Computed values

compound & space group & method & remark & formation energy per atom [eV atom⁻¹] \\
\hline
TiSi2C3 & P3m1 & PET-OMAD-S+D3(BJ) (machine-learned potential) & - & -0.2 \\
NbTi2Zr3N6 & P3m1 & vdW-DF3-opt1 & doubtful: it includes the strain energy of another functional's geometry & -1.9 \\
Sc2Co3Al & R-3m & MS-B86bl & - & -0.4 \\
Sc2AsPO6 & R3m & r2SCAN+D3(BJ)-ATM & - & -2.7 \\
SnCuSc & P6_3mc & PBEsol & - & -0.6 \\
Cu2V & Cmcm & HSE06 & - & 0.2 \\
In3AuBa & I4mm & LDA & - & -0.6 \\
Be2Ti & P6/mmm & LAK & - & -0.2 \\
In3Co2Ni & P4/mmm & PBEsol & - & 0.0 \\
L21 InAu2Ti & - & LDA & - & -0.4 \\
NiLaSc2 & P4mm & r2SCAN & - & -0.1 \\
NiY2Ge & Amm2 & PBEsol & - & -0.7 \\
PdRb2F5 & P4/mmm & rev-vdW-DF2 & - & -2.2 \\
HgCu2SiSe4 & I-42m & rev-vdW-DF2 & - & -0.2 \\
Ag2ZnSiS4 & I-4 & SevenNet-0 (machine-learned potential) & - & -0.5 \\
RuInCsH6 & P312 & r2SCAN & - & -0.2 \\
AuZr2B2 & Cmmm & rev-vdW-DF2 & doubtful: it includes the strain energy of another functional's geometry & -0.8 \\
ZrHf3N3 & R3m & r2SCAN & - & -1.6 \\
Mg3AsClI2 & Pm & PBEsol & - & -1.0 \\
YPd2Al3 & P6/mmm & r2SCAN+SOC & - & -0.9 \\
Ti4SiC3 & Pm-3m & PET-MAD-S 1.6 (machine-learned potential) & - & -0.6 \\
SrCaAuP & F-43m & MACE-MPA-0 (machine-learned potential) & - & -0.9 \\
Sc2Se3 & Pnma & r2SCAN & - & -1.8 \\
stannite ZnCu2GeS4 & - & LDA & - & -0.6 \\